First-principles data

With GGA-PBEsol, we obtain for random substitution of iridium by molybdenum in Ir (Fm-3m, cubic) (c = 12.0/100 per lattice site) a typical Mo–Mo NN distance of 2.81 Å, a typical nearest-neighbor distance from Mo to Ir of 2.67 Å and a typical Ir–Ir NN distance of 2.69 Å.